According to r2SCAN+rVV10, Pt₂Te₃ [R-3m] has an enthalpy of formation of -0.42 eV/atom.